crystal  space group  case  method  remark  result  measured
Ca$_{2}$AgBiSe$_{4}$  P2/m, No. 10  neutral calcium vacancy (site 2 of 2), 32-atom cell, from the pure elements  GGA-PBEsol  -  formation enthalpy 4.88 eV  -
Ti2ZnAl  P4/mmm  -  MS1  doubtful: it includes the strain energy of another functional's geometry  formation energy per atom -0.33 eV per atom  -
GaTe  R$\bar{3}$m, No. 166  2D sheet, 1 layer  HISS  doubtful: this k-mesh is coarse for a metal  valence band maximum below the vacuum level 5.96 eV  GaTe (C2/m): ionisation energy = 4.95 eV
Fe$_{2}$B  I4/mcm, No. 140  nickel at the iron position, 1 in 16  r2SCAN meta-GGA  doubtful  ΔE$_{sub}$ 0.09 eV  -
Sr2HfZrO6  P4/m  -  SevenNet-0 (machine-learned potential)  doubtful: the cell and its end members may not have kept one structure  mixing energy relative to SrZrO$_{3}$ and SrHfO$_{3}$ in the Pmc21 structure 0.204 meV/atom  -
Mn$_{3}$Fe  -  (0001) thin film, about 12 Å thick ({0001} on the underlying hexagonal axes)  GGA-PBEsol  -  work function 5.05 eV  -
YNb$_{2}$Fe$_{2}$  I4/mmm, No. 139  -  HSE06 hybrid DFT  -  density of states within about 0.4 eV of the Fermi energy 0.498 states/eV per atom  -
CaNi$_{4}$Al$_{8}$  C2/m, No. 12  neutral calcium antisite on the nickel site, 26-atom cell  optB88-vdW  -  density of states within about 0.4 eV of the Fermi energy 0.340 states/eV per atom  -
ordered InSe$_{0.75}$S$_{0.25}$  R3m, No. 160  neutral indium vacancy (site 4 of 4), 32-atom cell  HSE06+D3(BJ)  doubtful: the moment doesn't fit the electron count, so bands are partly filled on this k-mesh  calculated widest band gap in the vicinity of the Fermi level 1.054 eV; calculated energy gap between occupied and unoccupied states 0.000 eV; net spin magnetization integrated over the cell 0.750 μB; largest atomic spin magnetic moment 0.315 μB  -
pyrite-type SiN$_{2}$  -  -  WC  -  average volume per atom 7.3 Å3/atom  -
Sc$_{4}$RhAu$_{2}$Ag  R$\bar{3}$m, No. 166  (10$\bar{1}$0) facet, 6.8 Å film  N12  doubtful: it includes the strain energy of another functional's geometry  surface energy γ 1.43 J/m^2  -
Ti$_{2}$CuAl$_{3}$  P6$_{3}$/mmc, No. 194  (10$\bar{1}$0) facet, 13.3 Å film  r2SCAN meta-GGA  -  work function 4.11 eV  -